Computed values

* CoCsF₆Rh (Imma): r²SCAN+U mean Bader charge (Cs) 0.95 e, mean Bader charge (Co) 1.57 e, mean Bader charge (Rh) 1.68 e, mean Bader charge (F) -0.70 e
* AgAsBr₆Cs₂ (Fm3̄m): r²SCAN+rVV10 energy above hull 1 meV/atom, cohesive energy 2.83 eV/atom, density 4.81 g/cm³
* GaLa₃Si (P2₁/m): r2SCAN interband ε2 (0.5 eV) 81, interband ε2 (0.75 eV) 55, interband ε2 (1 eV) 41, interband ε2 (1.25 eV) 33, interband ε2 (1.5 eV) 26, interband ε2 (2 eV) 19
* silicon(IV) oxide (P2₁3): r2SCAN mean electron mass 0.56 m_e; vs measured: SiO2 (amorphous): electron mass 0.5 m_e (film, tunnelling effective mass, thermally grown thin oxide, Fowler-Nordheim tunnelling)